DFT results

Ru3Ge4 (R-3m, no. 166) was studied in PBEsol (remark: doubtful: the average over energy may be far from the value at the Fermi level itself, and can even change the other way), where its density of states N(E) averaged over approximately EF ± 0.2 eV equals 0.526 states/eV per atom.